Within optB88-vdW on rev-vdW-DF2 geometries, an ordered monolayer of the thiol C18H38S (R-SH → RS* + ½ H2, R = octadecyl) on clean RuAl(110) (5.32 molecules per nm², 2 per cell) (remark: this kind of calculation missed its lab check; r2SCAN+rVV10's magnetism here may be an artefact; such changes were mostly too negative; noisy by about 0.05 eV) is found to have an overlayer-induced change in work function ΔW of -1.41 eV.

Within r2SCAN+rVV10 on rev-vdW-DF2 geometries, an ordered monolayer of the phosphonic acid C6H7O3P (R-PO(OH)2 → RPO3H* + H*, R = phenyl, H* on a surface anion) on uncovered (110) surface of GeO2 with the rutile structure (4.2 molecules per nm², 3 per cell) (remark: this kind of calculation missed its lab check; sensitive to the slab's thickness; such changes were mostly too negative; not every molecule is bonded to the surface; protons moved, so the layer isn't quite the equation's product) is found to have a ΔΦ (vacuum level shift, no band bending) of -3.11 eV.

Within r2SCAN+rVV10 on rev-vdW-DF2 geometries, an ordered monolayer of the amine C18H39N (R-NH2 → RNH2*, R = octadecyl) on bare GaN(10-10) (3.04 molecules per nm², 1 per cell) (remark: this kind of calculation missed its lab check; such changes were mostly too negative; protons moved, so the layer isn't quite the equation's product) is found to have a ΔΦ (vacuum level shift, no band bending) of -0.74 eV.

Within optB88-vdW on rev-vdW-DF2 geometries, an ordered monolayer of the carboxylic acid C12H24O2 (R-COOH → RCOO* + ½ H2, R = undecyl) on unmodified tungsten (110) (4.72 molecules per nm², 1 per cell) (remark: this kind of calculation missed its lab check; such changes were mostly too negative; noisy by about 0.05 eV; a carboxylate has bent over, and binds through its carbon too) is found to have an overlayer-induced change in work function ΔW of -1.00 eV.

Within rev-vdW-DF2, an ordered monolayer of the carboxylic acid C8H8O2 (R-COOH → RCOO* + H*, R = benzyl, H* on a surface anion) on uncovered (110) surface of TiO2 with the rutile structure (3.49 molecules per nm², 2 per cell) (remark: this kind of calculation missed its lab check; sensitive to the slab's thickness; such changes were mostly too negative) is found to have a ΔΦ (vacuum level shift, no band bending) of -1.01 eV.

An ordered monolayer of the sulfonic acid C8H18O3S (R-SO3H → RSO3* + H*, R = octyl, H* on a surface anion) on clean RuO2(110) (3.4 molecules per nm², 2 per cell) was studied in r2SCAN+rVV10 on rev-vdW-DF2 geometries (remark: this kind of calculation missed its lab check; r2SCAN+rVV10's magnetism here may be an artefact; such changes were mostly too negative; without spin, though the layer may be magnetic), where its overlayer-induced change in work function ΔW equals 0.02 eV.

An ordered monolayer of the amine C18H39N (R-NH2 → RNH2*, R = octadecyl) on bare Ir(111) (3.93 molecules per nm², 1 per cell) was studied in rev-vdW-DF2 (remark: this kind of calculation missed its lab check; such changes were mostly too negative), where its overlayer-induced change in work function ΔW equals -3.12 eV.

An ordered monolayer of the alkene C12H7F17 (Si-H* + R-CH=CH2 → Si-CH2CH2R*, R = 1H,1H,2H,2H-perfluorodecyl) on H-terminated Si(110) (one H per surface Si atom) (2.39 molecules per nm², 1 per cell) was studied in rev-vdW-DF2 (remark: this kind of calculation missed its lab check; such changes were mostly too negative), where its ΔΦ (vacuum level shift, no band bending) equals -0.24 eV.

Within r2SCAN+rVV10 on rev-vdW-DF2 geometries, an ordered monolayer of the carboxylic acid C9H18O2 (R-COOH → RCOO* + H*, R = octyl, H* on a surface anion) on bare β-Ga2O3(010) (1.46 molecules per nm², 1 per cell) (remark: this kind of calculation missed its lab check; such changes were mostly too negative) is found to have a ΔΦ (vacuum level shift, no band bending) of -1.29 eV.

Within r2SCAN+rVV10 on rev-vdW-DF2 geometries, an ordered monolayer of the carboxylic acid C9H18O2 (R-COOH → RCOO* + H*, R = octyl, H* on a surface anion) on clean MgO(100) (3.79 molecules per nm², 1 per cell) (remark: this kind of calculation missed its lab check; such changes were mostly too negative) is found to have a ΔΦ (vacuum level shift, no band bending) of 0.97 eV.

An ordered monolayer of the carboxylic acid C13H10O2 (R-COOH → RCOO* + H*, R = biphenyl-4-yl, H* on a surface anion) on clean AlN(10-10) (4.32 molecules per nm², 2 per cell) was studied in r2SCAN+rVV10 on rev-vdW-DF2 geometries (remark: this kind of calculation missed its lab check; such changes were mostly too negative), where its ΔΦ (vacuum level shift, no band bending) equals -1.39 eV.

An ordered monolayer of the thiol C10H5F17S (R-SH → RS* + ½ H2, R = 1H,1H,2H,2H-perfluorodecyl) on clean β-Mo2N-structure W2N(001), tetragonal phase (2.18 molecules per nm², 2 per cell) was studied in r2SCAN+rVV10 on rev-vdW-DF2 geometries (remark: this kind of calculation missed its lab check; such changes were mostly too negative), where its overlayer-induced change in work function ΔW equals -0.42 eV.